Simulation summary

A substitutional Sr impurity at the Hf site neighboring Li in an interstitial position in monoclinic HfO2 (ground-state configuration in each charge state) was studied in HSE06 (remark: not checked against measurements), where its change in charged-state formation energy at EF = VBM, q = -1, hydrostatic ΔV/V = -1.5% equals 317 meV, its change in charged-state formation energy at EF = VBM, q = -1, hydrostatic ΔV/V = +1.5% equals -322 meV, its E_form(ε_biax = -2%) − E_form(ε_biax = 0), (001) plane, q = -1, EF = EV equals 695 meV, its E_form(ε_biax = +2%) − E_form(ε_biax = 0), (001) plane, q = -1, EF = EV equals -653 meV, its change in defect formation energy at -1% strain under uniaxial stress along [100], charge state -1, Fermi level at the VBM equals 159 meV and its change in defect formation energy at +1% strain under uniaxial stress along [100], charge state -1, Fermi level at the VBM equals -167 meV.